First-principles data

bare Mo(110), reaction C6H5* + H2 → C6H6 + H* at a full inhibitor layer of benzenethiol (bound by PhSH → C6H5* + S* + ½ H2; 2.0 per nm²), 1.54 nm² cell, gas at 10 Pa by transition-state theory on rev-vdW-DF2//r²SCAN+rVV10 (remark: r2SCAN+rVV10 missed its lab check on layers' densities and losses) → Arrhenius activation energy for desorption of the gaseous product at 250 °C 2.19 eV, log10 of the desorption rate constant of the gaseous product in s⁻¹ at 250 °C -3.7
H_O in a-InZnO (In:Zn = 1:5) by HSE06 (relaxed in HSE06) (remark: a learned potential made the glass; not checked against measurements) → std. dev. of the lowest single-hop energy barrier over sites, H migration among metal sites, charge state +1 0.62 eV
Si2Ti [#70], off-stoichiometric, +0.2 at.% Ti, cell setting with c > b > a by r²SCAN + transition-state theory with r²SCAN vibrations (remark: this method missed its lab check on diffusion in compounds; leaves out a mechanism that could be faster; a lower path may exist) → Arrhenius activation energy of the c-axis mass-transport diffusion coefficient of Ti (not the tracer coefficient) at 300 °C 3.27 eV, log10 D_Ti (cm²/s) at 100 °C, ∥ c, net transport, not tracer -45.7, log10 D_Ti (cm²/s) at 300 °C, ∥ c, net transport, not tracer -30.3, log10 D_Ti (cm²/s) at 400 °C, ∥ c, net transport, not tracer -26.0, c-axis diffusion prefactor D0 for net mass transport of Ti (non-tracer) 0.03 cm²/s, activation volume for net-transport (non-tracer) diffusion of Ti along the c axis 0.50 atomic volumes
wurtzite GaN [P63mc], As on Ga's site, neutral, averaged over directions by PBEsol (partly with r²SCAN force constants) + T-matrix and Boltzmann transport (remark: the same calculation in r2SCAN missed its lab check) → n_defect for a 10% reduction in κL at 300 K 5e+18 cm⁻³, n_defect for a 50% reduction in κL at 300 K 7.6e+19 cm⁻³